Calculated properties

With r2SCAN, we obtain for NdAuSn (#186) a L* value of 81, an a* value of -3, a b* (CIELAB color) of 9 and a chroma C* of 9. With r2SCAN+rVV10, we obtain for C45H27EuO6 (#1) a H–C nearest-neighbor distance of 1.08 Å, a C–O nearest-neighbor distance of 1.25 Å, a shortest C–C bond length of 1.36 Å and a Eu–O nearest-neighbor distance of 2.41 Å.